Simulation summary

We ran DFT-r2SCAN on Al7Ni4Ca3 (space group #12) and found that its elastic constant (C46) is 3.0 GPa.
We ran r2SCAN+U on CoCu2B2O6 (space group #14) and found that its elastic constant (C46) is 30.1 GPa.
We ran DFT-r2SCAN on RuP3O9 (space group #2) and found that its elastic constant (C44) is 55.3 GPa, its elastic constant (C55) is 48.7 GPa, its elastic constant (C66) is 19.2 GPa, its elastic constant (C14) is -14.7 GPa, its elastic constant (C15) is -5.4 GPa and its elastic constant (C16) is -1.6 GPa.
When NaSc3H14P8O24 (space group #2) is calculated with DFT-r2SCAN, the elastic constant (C11) is 30.7 GPa, the elastic constant (C12) is 21.1 GPa, the elastic constant (C13) is 22.5 GPa, the elastic constant (C22) is 93.0 GPa, the elastic constant (C23) is 15.4 GPa and the elastic constant (C33) is 83.4 GPa.
We ran DFT-r2SCAN on CrGaPt2O8 (space group #65) and found that its elastic constant (C44) is 142 GPa, its elastic constant (C55) is 81.6 GPa and its elastic constant (C66) is 27.3 GPa.
When Pt7InSi2 (space group I4/mmm) is calculated with DFT-r2SCAN, the elastic constant (C11) is 305 GPa, the elastic constant (C12) is 207 GPa, the elastic constant (C13) is 165 GPa, the elastic constant (C33) is 322 GPa, the elastic constant (C44) is 54.9 GPa and the elastic constant (C66) is 127 GPa.
We ran DFT-r2SCAN on AlCuIrCa2 (space group #44) and found that its elastic constant (C44) is 28.1 GPa, its elastic constant (C55) is 45.9 GPa and its elastic constant (C66) is 28.9 GPa.
When SnAg2La2 (space group #71) is calculated with DFT-r2SCAN, the elastic constant (C44) is 11.4 GPa, the elastic constant (C55) is 25.8 GPa and the elastic constant (C66) is 33.8 GPa.
When La2CuSn6 (space group Amm2) is calculated with DFT-r2SCAN, the elastic constant (C44) is 42.3 GPa, the elastic constant (C55) is 39.1 GPa and the elastic constant (C66) is 49.6 GPa.
When YSr2F8 (space group #2) is calculated with DFT-r2SCAN, the elastic constant (C45) is 1.1 GPa, the elastic constant (C46) is 8.6 GPa and the elastic constant (C56) is 6.3 GPa.
We ran DFT-r2SCAN on AlCuKF6 (space group #62) (remark: elastically unstable) and found that its elastic constant (C11) is 99.3 GPa, its elastic constant (C12) is 24.2 GPa, its elastic constant (C13) is 26.6 GPa, its elastic constant (C22) is 138 GPa, its elastic constant (C23) is 32.4 GPa and its elastic constant (C33) is 92.4 GPa.
We ran DFT-r2SCAN on RhGaCa2O5 (space group #36) and found that its elastic constant (C44) is 54.1 GPa, its elastic constant (C55) is 38.7 GPa and its elastic constant (C66) is 60.6 GPa.
When RuNi2Ca4C5 (space group #12) is calculated with DFT-r2SCAN, the elastic constant (C44) is 29.3 GPa, the elastic constant (C55) is 74.0 GPa, the elastic constant (C66) is 9.3 GPa, the elastic constant (C15) is -19.1 GPa, the elastic constant (C25) is -1.7 GPa and the elastic constant (C35) is -16.4 GPa.
When NiZnAg2F6 (space group #2) is calculated with r2SCAN+U, the elastic constant (C44) is 28.2 GPa, the elastic constant (C55) is 28.3 GPa, the elastic constant (C66) is 31.7 GPa, the elastic constant (C14) is -3.3 GPa, the elastic constant (C15) is 6.7 GPa and the elastic constant (C16) is 8.1 GPa.
We ran DFT-r2SCAN on Sc6P2S (space group #14) and found that its elastic constant (C46) is 0.5 GPa.
When Ba3BiO6 (space group P21/c) is calculated with DFT-r2SCAN, the elastic constant (C11) is 122 GPa, the elastic constant (C12) is 74.4 GPa, the elastic constant (C13) is 63.0 GPa, the elastic constant (C22) is 120 GPa, the elastic constant (C23) is 54.4 GPa and the elastic constant (C33) is 115 GPa.